Calculated properties

Within PBEsol, Ce2STeH2 (space group P-3m1) is found to have a crystallographic density Dx of 6.818 g cm⁻³, an average nearest-neighbour interatomic distance of 2.527 angstrom, a cell length a of 3.968 angstrom, a lattice constant c of 7.892 angstrom and a mean distance d_avg of the 3 nearest atoms from the Ce site of 2.293 angstrom.
Within r²SCAN, Zr5Cr (space group Cmmm) (remark: doubtful: the cells may be in different spin or electronic states, so their differences needn't come from the stated change) is found to have a crystallographic density Dx of 6.412 g cm⁻³, an average nearest-neighbour interatomic distance of 2.935 angstrom, a lattice constant c of 3.536 angstrom and a mean first-shell distance ⟨R⟩ for the Zr site of 3.232 angstrom.
Within r²SCAN, CaBAsO5 (space group P3121) is found to have a crystallographic density Dx of 3.693 g cm⁻³, an average nearest-neighbour interatomic distance of 1.653 angstrom, a cell length a of 6.820 angstrom, a lattice constant c of 6.893 angstrom and a mean distance d_avg of the 4 nearest atoms from the As site of 1.696 angstrom. As measured, CaBAsO5 (hexagonal) has a density of 3.7 g/cm³.
YCuS2 (space group R-3m) was studied in HSE06, where its crystallographic density Dx equals 3.519 g cm⁻³, its average nearest-neighbour interatomic distance equals 2.289 angstrom, its cell length a equals 4.086 angstrom, its lattice constant c equals 21.20 angstrom and its mean distance d_avg of the 6 nearest atoms from the Y site equals 2.740 angstrom.
Co2CuSn4 (space group C2/m) was studied in r²SCAN, where its crystallographic density Dx equals 7.680 g cm⁻³, its average nearest-neighbour interatomic distance equals 2.560 angstrom, its cell length a equals 11.65 angstrom, its cell length b equals 3.053 angstrom, its lattice constant c equals 8.179 angstrom and its conventional-cell β equals 102.6 °.
Within r²SCAN, W2IrRh3Al2 (space group Cmcm) is found to have a crystallographic density Dx of 13.73 g cm⁻³, an average nearest-neighbour interatomic distance of 2.604 angstrom, a cell length a of 5.661 angstrom, a cell length b of 13.96 angstrom and a lattice constant c of 5.646 angstrom.
W2SSe3 (space group P3m1) was studied in r2SCAN+D3(BJ), where its crystallographic density Dx equals 8.874 g cm⁻³, its average nearest-neighbour interatomic distance equals 2.490 angstrom, its cell length a equals 3.265 angstrom, its lattice constant c equals 12.90 angstrom and its mean distance d_avg of the 6 nearest atoms from the W site equals 2.499 angstrom.
NiNa2CuO4 (space group P2/m) was studied in r²SCAN, where its crystallographic density Dx equals 4.821 g cm⁻³, its average nearest-neighbour interatomic distance equals 2.038 angstrom, its cell length a equals 5.001 angstrom, its cell length b equals 2.964 angstrom, its lattice constant c equals 5.399 angstrom and its conventional-cell β equals 91.66 °.